DFT results

According to GGA-PBEsol, α-alane (AlH3) ((0001)-plane biaxial strain: +0.75%) has an εzz (z normal to the (0001) plane) of -0.233 %.
At the HSE06 level, trigonal Ga3P2As [P3m1] shows a calculated energy gap of 2.06 eV.